DFT results

Compound & Functional & Result \\
\hline
orthorhombic RuAl2(001)/cubic GaAs(111)B & r²SCAN+rVV10 with HSE06 band edges & VBM of RuAl2 relative to GaAs 0.649 eV; CBM of RuAl2 relative to GaAs -0.0626 eV \\
cubic CdSe(100)/tetragonal BaTiO3(100) & r²SCAN+rVV10 with HSE06 band edges & VBM of CdSe relative to BaTiO3 2.23 eV; CBM of CdSe relative to BaTiO3 0.340 eV \\
cubic ZnS(110)/orthorhombic Al4CO4(110) & r²SCAN+rVV10 with HSE06 band edges & VBM of ZnS relative to Al4CO4 0.474 eV; CBM of ZnS relative to Al4CO4 -1.33 eV \\
F-43m BAs(110) on C2/c BiVO4(110) & r²SCAN+rVV10 with HSE06 band edges & VBM of BAs relative to BiVO4 2.06 eV; CBM of BAs relative to BiVO4 0.678 eV \\
I-42d CuBSe2(103) on P63mc AlN(10-10) & r²SCAN+rVV10 with HSE06 band edges & VBM of CuBSe2 relative to AlN 1.66 eV; CBM of CuBSe2 relative to AlN -1.64 eV \\
trigonal BaMg2Bi2(0001)/hexagonal MoTe2(0001) & r²SCAN+rVV10 with HSE06 band edges & VBM of BaMg2Bi2 relative to MoTe2 1.46 eV; CBM of BaMg2Bi2 relative to MoTe2 0.819 eV \\
P-4m2 HgCdTe2(112) [zincblende (110)] on I-42d CuGaS2(110) & r²SCAN+rVV10 with HSE06 band edges & VBM of HgCdTe2 relative to CuGaS2 0.470 eV; CBM of HgCdTe2 relative to CuGaS2 -1.28 eV \\
cubic CaF2(111)/rhombohedral Ca2AsI(0001) & r²SCAN+rVV10 with HSE06 band edges & VBM of CaF2 relative to Ca2AsI -4.58 eV; CBM of CaF2 relative to Ca2AsI 2.80 eV \\
rhombohedral SrCN2(01-12)/cubic MgAl2O4(110) & r²SCAN+rVV10 with HSE06 band edges & VBM of SrCN2 relative to MgAl2O4 1.66 eV; CBM of SrCN2 relative to MgAl2O4 -1.20 eV \\
tetragonal Ga2Te5(101)/orthorhombic Ca3SiO(100) & r²SCAN+rVV10 with HSE06 band edges & VBM of Ga2Te5 relative to Ca3SiO -0.790 eV; CBM of Ga2Te5 relative to Ca3SiO 0.151 eV \\
cubic PtP2(110)/monoclinic ZrMo2O8(001) & r²SCAN+rVV10 with HSE06 band edges & VBM of PtP2 relative to ZrMo2O8 3.06 eV; CBM of PtP2 relative to ZrMo2O8 0.487 eV \\
P-3m1 HfS2(0001) on Pnma CuSbS2(001) & r²SCAN+rVV10 with HSE06 band edges & VBM of HfS2 relative to CuSbS2 -0.875 eV; CBM of HfS2 relative to CuSbS2 -0.669 eV \\